Calculated properties

| formula | space group | system | theory | WF [eV] |
|---|---|---|---|---|
| (11-20) Zr2TaC2N surface | P3m1, No. 156 | 6.5 Å thin film | GGA-PBEsol | 3.49 |
| Sr2PtI | - | slab cut parallel to the (010) plane, approximately 9 Å thick, indexed in the ordered unit cell, with Cl on the outermost I sites | GGA-PBEsol | 2.40 |